First-principles data

Compound, Symmetry, Case, Functional, Remark, Result
Zr₃Ti₃GaBiSb, P-6, -, TM, doubtful: it includes the strain energy of another functional's geometry, "E_mix (ref. Zr₃Ti₃GaSb₂ and Zr₃Ti₃GaBi₂, both P-62m) 1.177 meV atom⁻¹"
Ga₄N₃P, I-42m, "neutral N vacancy (site 2 of 2), 32-atom supercell", PBEsol, "doubtful: the moment doesn't fit the electron count, so bands are partly filled on this k-mesh", total spin moment ms of the cell 0.554 μ_B; largest atomic spin magnetic moment 0.041 μ_B
Sr₂IrGaO₆ (strontium iridium gallium oxide), C2/m, -, rMS-RPBEl, -, magnetic moment per atom 0.20 Bohr magnetons per atom
CsCrTe₂ (cesium chromium telluride), R3m, "neutral Cr vacancy, 28-atom supercell", PBEsol, "doubtful: the moment doesn't fit the electron count, so bands are partly filled on this k-mesh", theoretical largest gap near EF 0.473 eV; theoretical highest occupied to lowest unoccupied eigenvalue gap 0.000 eV
Co2NiAl3, P4/mmm, -, r²SCAN, -, lattice constant a 2.829 angstrom; length of lattice vector c 8.565 angstrom
spinel cadmium aluminate, Fd-3m, -, r²SCAN, -, longitudinal sound speed in the polycrystalline material 7.541 km/s; shear sound speed (polycrystalline) 3.757 km/s; Debye temperature (elastic) 572.6 K
Zr2TiAl3, P63/mmc, "neutral Ti vacancy, 36-atom cell", r²SCAN, -, max. displacement of host atoms 0.096 angstrom
BaSr2FeO5, -, "(010) film, about 12 Å thick (on the ordered crystal's own axes), with S for the outermost O", HSE06, doubtful, theoretical bandgap energy 0.80 eV
Co3Ni8, C2/m, "(100) surface, 11.3 Å film", PET-OMat-S (machine-learned potential), -, surface energy per unit area 2.56 J m-2
Ti-Ru-Pt-Al compound TiRuPtAl, P4mm, "Sc at the Ti position, 1/8 substitution", PBEsol, -, energy of substitution -0.36 eV
V₂Pd₈As (vanadium palladium arsenide), P-1, -, PBEsol, -, DOS within ~0.4 eV of EF 0.755 states/eV per atom
Mg-Ni-In compound MgNi₂In, P4/mmm, "neutral Ni vacancy, 32-atom supercell", PBEsol, -, DOS within ~0.4 eV of EF 0.535 states/eV per atom
Sc-Zn-Pt compound Sc₈ZnPt₁₅, C2, -, r²SCAN, -, DOS within ~0.4 eV of EF 0.257 states/eV per atom
NaAgMnTe₂ (sodium silver manganese telluride), P3m1, -, HSE06, not the ground state, theoretical largest gap near EF 1.454 eV; theoretical highest occupied to lowest unoccupied eigenvalue gap 1.454 eV; largest atomic spin magnetic moment 4.646 μ_B
ordered In₀.₂₅Al₀.₇₅P₀.₅Sb₀.₅ (11-20), P3m1, 10.4 Å slab, r²SCAN, -, electron affinity 3.86 eV
Mo-Al compound MoAl₄, I4/m, "(101) facet, 12.4 Å slab", LDA, -, DOS within ~0.2 eV of EF 0.551 states/eV per atom
Ca-Ag compound Ca₂Ag, I4/mcm, "(101) facet, 12.2 Å slab", PBEsol, -, surface energy per unit area 0.60 J m-2
Zr₂IrP (zirconium iridium phosphide), P2₁/m, "(001) facet, 21.2 Å slab", BEEF-vdW, -, DOS within ~0.2 eV of EF 0.777 states/eV per atom
Mn-Ru compound MnRu₅, P2/m, -, PBEsol+DMFT, -, largest paramagnetic-state d-shell local moment at long times 1.731 μ_B; maximum short-time (τ = 0) d-shell moment 2.638 μ_B; quasi-particle mass in units of the bare band mass 2.049
Zr₂PS₂, R-3m, "2D sheet, number of layers: 2", r2SCAN+D3(BJ), -, DOS within ~0.2 eV of EF 0.371 states/eV per atom
scandium(III) telluride (Sc₂Te₃), P2₁/m, -, HSE12s, -, theoretical bandgap energy 0.99 eV
BaMnRhP₂ (barium manganese rhodium phosphide), I-4m2, -, HSEsol, -, DOS within ~0.4 eV of EF 0.338 states/eV per atom
Sc5Sb4Bi, Immm, "neutral Sc vacancy (site 1 of 3), 30-atom cell", LDA, -, DOS within ~0.4 eV of EF 0.369 states/eV per atom
ordered K₁.₅Na₀.₅PO₃F, P-3m1, "neutral P self-interstitial, 42-atom host supercell, chemical potentials taken from the elemental phases", SCAN+rVV10, doubtful: it includes the strain energy of another functional's geometry, defect formation energy 3.98 eV
TiGe2, P6222, "(0001) surface, 11.3 Å film", PBEsol, -, surface energy per unit area 1.71 J m-2
Pt-Ni compound Pt₄Ni, I4/m, "neutral Ni vacancy, Pt-rich limit, 30-atom supercell", PET-OMat-S (machine-learned potential), -, defect formation energy 0.75 eV
Cr-Fe-Ir compound CrFeIr₂, Pmm2, "neutral C in an interstitial position, 32-atom supercell", r²SCAN, "doubtful: the cells may be in different spin or electronic states, so their differences needn't come from the stated change", DOS within ~0.4 eV of EF 0.713 states/eV per atom
Ca₂Cu₃O₅ (calcium copper oxide), Cmmm, -, PBEsol, -, DOS within ~0.2 eV of EF 0.298 states/eV per atom; shear modulus (VRH average) 52.54 GPa; VRH-averaged elastic modulus E 138.2 GPa; VRH Poisson's ratio 0.316; longitudinal sound speed in the polycrystalline material 6.226 km/s; shear sound speed (polycrystalline) 3.232 km/s
LaAg2Al2, P4/nmm, "(100) surface, 8.8 Å film", PBEsol, -, work function 3.85 eV
SrCaGe, P4/nmm, "(100) surface, 12.2 Å film", HSE06, -, E_vac − E_VBM 2.97 eV
Pd-Ni-Sn compound Pd₂NiSn₄, R-3m, -, r²SCAN, -, DOS within ~0.2 eV of EF 0.351 states/eV per atom
ZnN6, C2, -, HSEsol, -, theoretical largest gap near EF 5.089 eV; theoretical highest occupied to lowest unoccupied eigenvalue gap 5.089 eV